Computed values

Crystal  Case  Method  Remark  Binding energy (positive if they attract) (La_Hf(+1) + Mg_Hf(+1) → La_Hf–Mg_Hf(+2)) [eV]
ferroelectric orthorhombic hafnium dioxide  magnesium substituting for hafnium next to lanthanum substituting for hafnium (MgHf–LaHf)  PBE0  the host may rearrange around La_Hf–Mg_Hf(+2); the host may rearrange around La_Hf(+1); the host may rearrange around Mg_Hf(+1)  0.84